DFT results

Within Boltzmann equation in PET-MAD, on a structure that the potential relaxed and DFT didn't, Ti3WC4 (P63/mmc) (temperature: 300) is found to have a mean width of the phonons, as a share of their frequency, at 300 K by the Boltzmann equation in a learned potential of 0.58 %, a share of the lattice thermal conductivity that is tunnelling between modes at 300 K by the Boltzmann equation in a learned potential of 0.98 %, a share of the heat-carrying phonons' scattering that is by four-phonon collisions at 300 K by the Boltzmann equation in a learned potential of 5.4 % and a free path beyond which half of the heat is carried at 300 K by the Boltzmann equation in a learned potential of 39.2 nm.